First-principles data

At the EAM (force field) level, Ni₇PtCoFe₃ (space group Pmmm, No. 47) (under biaxial strain of +1% in the (001) plane, other dimensions fixed) shows a strain energy of 2.452 meV/atom and a mean in-plane normal stress in the tension-positive convention of 3.387 GPa.
At the rev-vdW-DF2 level, Al₂Ag₂NiRhTi₂ (space group P4mm, No. 99) shows an average DOS within approximately ±0.4 eV of the Fermi level of 0.587 states/eV per atom.
At the GGA-PBEsol level, B1 SrO shows a hole conductivity effective mass (directional harmonic mean) of 0.820 m_0.
At the GGA-PBEsol level, RbKCu2H4 (space group F-43m) shows a volume per atom of 13.9 Å3/atom.
According to SCAN, InAl₂Cu₄BS₈ (space group C2, No. 5) (-0.5% isotropic strain within the (001) plane) has a hole conductivity effective mass (directional harmonic mean) of 0.926 m_0.
At the GGA-PBEsol level, Sn₃CdPb₂S₆ (space group C2/m, No. 12) (-2% axial strain in the [100] direction) shows a unit cell dimension a of 17.37 angstrom, a b-axis lattice constant of 4.098 angstrom, a lattice parameter c of 8.166 angstrom, a calculated density of 6.278 g/cc, a mean nearest-neighbour (NN) spacing of 2.722 angstrom and a d_min(S–first shell) of 2.600 angstrom.
According to GGA-PBEsol, GeSi₂O₆ (space group C222, No. 21) (-0.8% isotropic strain within the (001) plane) has an electron band mass of 0.54 m_0.
According to GGA-PBEsol, AgZnAlSe3 (space group Cm) (Cm order with 71% unlike pairs) has a volume per atom of 23.5 Å3/atom.